compound	system	theory	remark	energy relative to the polar Pca21 phase [meV per formula unit]
antipolar orthorhombic (Pbca) Hf0.5Zr0.5O2 with La on 6.25% of the cation sites, Ce on 3.12% of the cation sites and compensating vacancies on 1.56% of the O sites	stress-free, one quasi-random Zr15Hf14La2CeO63 cell	HSE06 on r2SCAN+rVV10 geometries	not checked against measurements	-1.9
monoclinic (P21/c) ZrO2 with Zn on 6.25% of the cation sites and Mo on 6.25% of the cation sites	stress-free, one quasi-random Zr28Zn2Mo2O64 cell	DFT (LDA)	not checked against measurements	-32.9
antipolar orthorhombic (Pbca) ZrO2 with Mg on 3.12% of the cation sites and Ta on 6.25% of the cation sites	stress-free, one quasi-random Zr29Ta2MgO64 cell	DFT (r2SCAN)	not checked against measurements	-9.0
(Ca, Mo) co-doped monoclinic HfO₂ (P21/c) with 3.12% Ca and 3.12% Mo on the cation sites	cell and ions relaxed to zero stress, single Hf₃₀CaMoO₆₄ SQS cell	r2SCAN+rVV10	not checked against measurements	-38.1
Si-doped tetragonal Hf₀.₂₅Zr₀.₇₅O₂ (P42/nmc) with 6.25% of the cation sites substituted	cell and ions relaxed to zero stress, single Zr₂₃Hf₇Si₂O₆₄ SQS cell	r2SCAN+rVV10	this method missed its lab check; a more distorted form of the stress-free polar phase is lower	-35.7
antipolar orthorhombic (Pbca) ZrO2 with Ca on 6.25% of the cation sites and W on 6.25% of the cation sites	stress-free, one quasi-random Zr28Ca2W2O64 cell	HSE06 on r2SCAN+rVV10 geometries	not checked against measurements	-5.3
(Mg, Nb) co-doped monoclinic ZrO₂ (P21/c) with 6.25% Mg and 12.5% Nb on the cation sites	cell and ions relaxed to zero stress, single Zr₂₆Nb₄Mg₂O₆₄ SQS cell	DFT (PBEsol)	not checked against measurements	-62.7
monoclinic (P21/c) HfO2 with Gd on 6.25% of the cation sites and F on 3.12% of the anion sites	stress-free, one quasi-random Hf30Gd2O62F2 cell	r2SCAN+rVV10	not checked against measurements	-32.8